PET-OMat-S+D3(BJ) (machine-learned potential) run on SiSSe (space group P3m1, No. 156) finished: shear modulus (Hill average) = 25.53 GPa, Young's modulus (Hill average) = 65.56 GPa, elastic constant C11 = 158.9 GPa, elastic constant C12 = 42.25 GPa, elastic constant C13 = 24.33 GPa, elastic constant C33 = 45.19 GPa
PBE run on Al₃Ti₂ (space group R3̄m, No. 166) finished: shear modulus (Hill average) = 53.72 GPa, Young's modulus (Hill average) = 135.5 GPa, elastic constant C11 = 154.8 GPa, elastic constant C12 = 59.18 GPa, elastic constant C13 = 52.85 GPa, elastic constant C33 = 219.8 GPa
SevenNet-0 (machine-learned potential) run on Gd₂Au₂GaP (space group P6̄m2, No. 187) finished: shear modulus (Hill average) = 19.88 GPa, Young's modulus (Hill average) = 55.93 GPa, elastic constant C11 = 164.6 GPa, elastic constant C12 = 133.8 GPa, elastic constant C13 = 76.15 GPa, elastic constant C33 = 93.11 GPa
PBE run on ZnSe (space group P63mc), on the lattice of ZnS finished: shear modulus (Hill average) = 22.85 GPa, Young's modulus (Hill average) = 64.10 GPa, elastic constant C11 = 140.4 GPa, elastic constant C12 = 99.55 GPa, elastic constant C13 = 83.91 GPa [observed: unstrained ZnSe (F-43m): shear modulus = 29 GPa (polycrystal, 298 K), Young's modulus = 71 GPa (polycrystal)]
SevenNet-0 (machine-learned potential) run on CdZnAl₄O₈ (space group Cm, No. 8) finished: shear modulus (Hill average) = 41.60 GPa, Young's modulus (Hill average) = 115.2 GPa
r²SCAN run on Cu3Au-type MnZn₃ (remark: not the ground state; doubtful) finished: shear modulus (Hill average) = 44.02 GPa, Young's modulus (Hill average) = 113.8 GPa, elastic constant C11 = 121.5 GPa, elastic constant C12 = 76.04 GPa, elastic constant C44 = 68.44 GPa, Poisson's ratio (Hill average) = 0.292
rigid-ion Morse (force field) run on MgZnO₂ (space group R3̄m, No. 166) finished: shear modulus (Hill average) = 106.8 GPa, Young's modulus (Hill average) = 267.1 GPa, energy relative to the Pmn21 structure = -94.80 meV/atom
PET-MAD-S 1.6 (machine-learned potential) run on LiAg₅Pb₂ (space group Pm, No. 6) finished: shear modulus (Hill average) = 16.40 GPa, Young's modulus (Hill average) = 45.05 GPa
SevenNet-l3i5 (machine-learned potential) run on HfCoSi₂ (space group Pmma, No. 51) finished: shear modulus (Hill average) = 62.63 GPa, Young's modulus (Hill average) = 164.8 GPa, Poisson's ratio (Hill average) = 0.316, longitudinal speed of sound in a polycrystal = 5.361 km/s, transverse speed of sound in a polycrystal = 2.782 km/s, elastic Debye temperature = 375.4 K
r²SCAN run on wurtzite SiGe (space group P63mc) finished: shear modulus (Hill average) = 63.52 GPa, Young's modulus (Hill average) = 153.0 GPa, energy relative to the Pmma structure = 22.02 meV/atom, Poisson's ratio (Hill average) = 0.204, Vickers hardness (empirical estimate) = 9.592 GPa
PET-MAD-S 1.6 (machine-learned potential) run on In₃Ga₅P₈ (space group P3m1, No. 156) finished: shear modulus (Hill average) = 41.02 GPa, Young's modulus (Hill average) = 103.7 GPa, elastic constant C11 = 130.3 GPa, elastic constant C12 = 50.07 GPa, elastic constant C13 = 33.17 GPa, elastic constant C33 = 165.7 GPa
MACE-MPA-0 (machine-learned potential) run on BaInBi (space group P6₃/mmc, No. 194) finished: shear modulus (Hill average) = 3.40 GPa, Young's modulus (Hill average) = 9.76 GPa, elastic constant C11 = 33.03 GPa, elastic constant C12 = 31.95 GPa, elastic constant C13 = 21.36 GPa, elastic constant C33 = 23.77 GPa
PET-OMat-S (machine-learned potential) run on Ru2PtNiAl4 (space group R-3m) finished: shear modulus (Hill average) = 87.23 GPa, Young's modulus (Hill average) = 226.4 GPa, elastic constant C11 = 318.5 GPa, elastic constant C12 = 126.5 GPa, elastic constant C13 = 113.9 GPa, elastic constant C33 = 332.7 GPa
PET-OMat-S (machine-learned potential) run on PtPdNi2 (space group R3m) finished: shear modulus (Hill average) = 78.93 GPa, Young's modulus (Hill average) = 209.1 GPa, elastic constant C11 = 328.4 GPa, elastic constant C12 = 154.5 GPa, elastic constant C13 = 125.2 GPa, elastic constant C33 = 320.8 GPa
CHGNet 0.3.0 (machine-learned potential) run on rock-salt TiN (space group Fm-3m), at 10 GPa finished: shear modulus (Hill average) = 78.86 GPa, Young's modulus (Hill average) = 218.6 GPa, elastic constant C11 = 495.6 GPa, elastic constant C12 = 232.1 GPa, elastic constant C44 = 55.20 GPa, Poisson's ratio (Hill average) = 0.386 [observed: TiN (Fm-3m) at ambient pressure: shear modulus = 210 GPa (polycrystal, 298 K), Young's modulus = 440 GPa, Poisson's ratio = 0.23 (298 K); TiN (cubic, Fm-3m) at ambient pressure: C11 = 625 GPa, C12 = 165 GPa, C44 = 163 GPa]
GFN1-xTB (tight binding) run on In₄NP₂As (space group R3m, No. 160) finished: shear modulus (Hill average) = 15.76 GPa, Young's modulus (Hill average) = 43.52 GPa, elastic constant C11 = 90.80 GPa, elastic constant C12 = 46.97 GPa, elastic constant C13 = 42.07 GPa, elastic constant C33 = 102.0 GPa